Computed values

Crystal & Symmetry & System & Theory & Remark & Result \\
\hline
zinc-blende ZnSe & F-43m & As on Se's site, in the growth that favours it most & r2SCAN with HSE06 band edges & further charges may be stable & formation energy with Fermi level at valence band top (charge +1) 1.36 eV; formation energy with Fermi level at valence band top (charge 0) 0.98 eV; formation energy with Fermi level at valence band top (charge -1) 1.73 eV \\
TiFeRhAl & No. 216 & B-for-Al substitution, in the growth that favours it most & r2SCAN with HSE06 band edges & - & formation energy with Fermi level at valence band top (charge 0) 3.17 eV \\
CaSc2O4 & No. 63 & interstitial H, in the growth that favours it most & r2SCAN with HSE06 band edges & - & formation energy with Fermi level at valence band top (charge +1) -1.99 eV; formation energy with Fermi level at valence band top (charge -1) 6.26 eV \\
YBO2Se & No. 36 & Se-on-O antisite, site 4a at 0 0.12 0.52, in the growth that favours it most & r2SCAN with HSE06 band edges & - & formation energy with Fermi level at valence band top (charge +2) 0.78 eV; formation energy with Fermi level at valence band top (charge +1) 0.84 eV; formation energy with Fermi level at valence band top (charge 0) 1.55 eV; formation energy with Fermi level at valence band top (charge -1) 4.60 eV; formation energy with Fermi level at valence band top (charge -2) 8.61 eV \\
hexagonal RbMgF3 & - & Sr-for-Rb substitution, site 2b at 0 0 0.25, in the growth that favours it most & r2SCAN with HSE06 band edges & further charges may be stable & formation energy with Fermi level at valence band top (charge +1) -6.69 eV \\
B2AsP & No. 115 & Se-for-As substitution, in the growth that favours it most & r2SCAN with HSE06 band edges & further charges may be stable & formation energy with Fermi level at valence band top (charge +1) 0.49 eV; formation energy with Fermi level at valence band top (charge 0) 2.21 eV \\
kesterite Ag2ZnSiSe4 & - & N-for-Se substitution, in the growth that favours it most & r2SCAN with HSE06 band edges & - & formation energy with Fermi level at valence band top (charge +1) 3.90 eV; formation energy with Fermi level at valence band top (charge 0) 3.48 eV; formation energy with Fermi level at valence band top (charge -1) 3.58 eV \\
Bi2GeO5 & Cmc21 & Ge vacancy, in the growth that favours it most & r2SCAN with HSE06 band edges & - & formation energy with Fermi level at valence band top (charge +4) 2.04 eV; formation energy with Fermi level at valence band top (charge +3) 1.25 eV; formation energy with Fermi level at valence band top (charge +1) 3.15 eV; formation energy with Fermi level at valence band top (charge 0) 3.49 eV; formation energy with Fermi level at valence band top (charge -1) 5.48 eV; formation energy with Fermi level at valence band top (charge -2) 7.39 eV \\